Computed values

Interstitial C at the C core of the basal 90° Shockley partial in SiC (space group P63mc) (4H polytype, Burgers vector 1/3⟨1-100⟩, line along ⟨11-20⟩, glide plane (0001), core structure: glide set, with the single-period reconstruction, one defect per 12.3 Å of line) was studied in HSE06 on r²SCAN geometries (remark: the same calculation in r2SCAN missed its lab check in Si; may include the metastable core's own relaxation), where its segregation energy to the dislocation for charge state 0, sign chosen so that positive means attraction equals 5.65 eV, its segregation energy to the dislocation for charge state +2, sign chosen so that positive means attraction equals 4.86 eV, its segregation energy to the dislocation for charge state +1, sign chosen so that positive means attraction equals 5.00 eV and its segregation energy to the dislocation for charge state -1, sign chosen so that positive means attraction equals 5.98 eV.